Calculated properties

WC predicts that MgSc2Au (No. 225) has an average DOS within approximately ±0.2 eV of the Fermi level of 0.825 states/eV per atom and a mean carrier speed at the Fermi energy of 3.193 10⁵ m/s.
Stillinger-Weber (force field) gives ordered Hg0.2Zn0.8S0.8Te0.2 (No. 160) (remark: without LO-TO splitting) a highest optical phonon frequency at Γ of 447 cm^-1.
HSE06+D3(BJ) gives GaAlSe3 (No. 36) a mh* (harmonic average over directions) of 0.546 m_e.
HISS predicts that SrAgBi (No. 109) has an average DOS within approximately ±0.2 eV of the Fermi level of 0.067 states/eV per atom.